{"formula": "rhombohedral ordered GeTe0.25Se0.75", "sg": "R3m", "case": "Sb substituting for Te, 1 out of 4", "xc": "PBEsol", "a-axis length [Å]": 7.912, "lattice parameter c [Å]": 10.17, "avg. dopant–NN distance (6 neighbors) [Å]": 2.811, "volume change per atom [%]": -0.963}